Calculated properties

When C1 Ga1 Hf1 Nb1 [P63mc] (in the unit cell of HfNbCSn) is calculated with DFT-PBEsol, the phonon-limited resistivity at 300 K is 31.2 μΩ cm.

When Al1 As1 Ga4 P4 [I-4m2] is calculated with DFT (r2SCAN) (remark: without LO-TO splitting), the top optical phonon is 457 cm-1.

We ran GW (G₀W₀@r²SCAN) on Pb3 Se4 Sn1 [R-3m] and found that its calculated smallest direct gap is 0.433 eV.

When Hg1 Te2 Zn1 [P-4m2] is calculated with DFT (r2SCAN), the calculated band gap is 0.41 eV.

When S5 Se1 Sr6 [C2/m] is calculated with hybrid DFT (HSE06) (remark: without LO-TO splitting), the top optical phonon is 240 cm-1.

We ran DFT (LDA) on Au1 C2 N3 [Cmcm] (+2.4% biaxial strain parallel to (001), zero out-of-plane strain) and found that its calculated smallest direct gap is 2.610 eV.

When C1 Ca2 [Fm-3m] is calculated with DFT (r2SCAN), the volume is 20.4 Å³/atom.

We ran r²SCAN+D3(BJ)-ATM on B1 C1 Ti1 [P63/mmc] and found that its density of states within about 0.2 eV of the Fermi level is 0.477 states/eV per atom, its Drude plasma energy (mean over directions) is 6.682 eV, its Drude plasma energy (in the basal plane) is 6.592 eV, its Drude plasma energy (along c) is 6.857 eV, its resistivity times mean free path, ρλ (mean over directions) is 6.381 10⁻¹⁶ Ω m² and its resistivity times mean free path, ρλ (in the basal plane) is 6.710 10⁻¹⁶ Ω m².

We ran TASK on Cu2GaAlTe4 [I-42m] and found that its hole mass (harmonic mean over directions) is 0.277 m_e.

We ran r²SCAN+SOC on Ag1 Ba1 In1 Mg2 [I4mm] and found that its density of states within about 0.2 eV of the Fermi level is 0.771 states/eV per atom.

We ran WC on BaMgPH [P63mc] and found that its lowest optical phonon at the zone centre (negative if imaginary) is 69.13 cm⁻¹.

When In1 La1 Zn4 [Cmmm] (in the unit cell of LaCu4In) is calculated with DFT-PBEsol, the phonon-limited resistivity at 300 K is 15.3 μΩ cm.